Simulation summary

When a Zn substitutional on Si (next to 3 Ni and 6 Pd) in GeNi3Pd3Si2 (P3, no. 143) (1 of 6 replaced) is calculated with PBE, the density of states within about 0.4 eV of the Fermi level is 0.369 states/eV per atom.

We ran PBEsol on the (0001) surface of beta-tin nitride (8.6 Å thick film) and found that its surface energy is 1.72 J/m².

We ran PBE on the (100) surface of Co2GeSi (C2/m, no. 12) (17.3 Å thick film) and found that its work function is 4.47 eV.

When 4H-germanium is calculated with r2SCAN+D3(BJ)-ATM, the calculated widest gap near the Fermi level is 0.291 eV and the calculated gap between filled and empty levels is 0.291 eV.

We ran PET-OMat-S (machine-learned potential) on the (0001) surface of Au3Sc (P6_3/mmc, no. 194) (12.0 Å thick film) and found that its surface energy is 0.97 J/m².

We ran PBEsol on the (11-20) surface of AlMg4Sb (R-3m, no. 166) (9.4 Å thick film) and found that its work function is 3.66 eV.

We ran RPBE on hexagonal antiperovskite Ba3NSb (P6_3/mmc, no. 194) and found that its volume is 36.0 Å³ per atom.

When the (100) surface of Hg2MgO6Zn3 (C2, no. 5) (5.1 Å thick film) is calculated with PBEsol, the calculated band gap is 1.83 eV.

When a sheet of BiSbTe3 (R3m) (3 layers) is calculated with HSE06@PBE (remark: doubtful), the electron affinity is 4.30 eV.

When a Hf substitutional on Ti (site 2 of 2) in KLaO6Ti2 (Cm, no. 8) (1 of 6 replaced) is calculated with MACE-MPA-0+D3(BJ) (machine-learned potential) (remark: doubtful), the substitution energy is -1.18 eV.

When the (100) surface of Ti2CSi (Imm2) (5.9 Å film) is calculated with LDA, the density of states within about 0.2 eV of the Fermi level is 0.956 states/eV per atom.

When a sheet of Sb2Te3 (under -2% of biaxial strain in its plane) is calculated with r2SCAN+D3(BJ), the electron affinity is 3.93 eV.